rutile MgF2 [P42/mnm]
functional: PET-OMat (a learned potential that was trained on PBE), at its own relaxed structure and not DFT's
E_f: -3.52 eV atom⁻¹
observed: formation enthalpy = -1124.2 kJ/mol (sellaite, 298.15 K)

L12 ScPt3
functional: PBE+D3
net magnetization: 0.00 μ_B/atom